Calculated properties

AgCo8 in I4/mmm
functional: PET-OMat-S (machine-learned potential)
remark: without LO-TO splitting
top zone-centre optical mode: 271 cm^-1

ZrAu5Ag2 in I4/mmm
functional: EAM (force field)
remark: without LO-TO splitting
top zone-centre optical mode: 166 cm^-1

TiNi3 in Pmmn
functional: PBEsol
remark: without LO-TO splitting
top zone-centre optical mode: 292 cm^-1

La2Pd6In in P-3m1
functional: HSE06
remark: without LO-TO splitting
top zone-centre optical mode: 228 cm^-1

Ru3Ni in P4/mmm
functional: r2SCAN
remark: without LO-TO splitting
top zone-centre optical mode: 241 cm^-1

LiAg2PS4 in I-42m
functional: PET-OMat-S (machine-learned potential)
remark: without LO-TO splitting
top zone-centre optical mode: 479 cm^-1

Li3N in P6/mmm, +2% biaxial strain in the (0001) plane
functional: AM05
remark: without LO-TO splitting
top zone-centre optical mode: 681 cm^-1

MnCo2Pt8 in C2/m
functional: MACE-MPA-0 (machine-learned potential)
remark: without LO-TO splitting
top zone-centre optical mode: 202 cm^-1

ScSiSe3 in P-31m
functional: rVV10
remark: without LO-TO splitting
top zone-centre optical mode: 544 cm^-1

LaLuMn2Al6 in Fm-3m
functional: MACE-MPA-0 (machine-learned potential)
remark: without LO-TO splitting
top zone-centre optical mode: 449 cm^-1

Rb2Sb2SSe3 in P1
functional: PBEsol
remark: without LO-TO splitting
top zone-centre optical mode: 318 cm^-1

TiNi3Au2 in Cmmm
functional: PET-OMat-S (machine-learned potential)
remark: without LO-TO splitting
top zone-centre optical mode: 257 cm^-1